Calculated properties

Compound & Symmetry & Case & Method & Calculated band gap [eV] \\
\hline
Ca2RhN2 & #139 & - & v2-sregTM & 0.00 \\
(1 0 0) MgAg8In2 surface & #12 & 13.9 Å film & LDA & 0.00 \\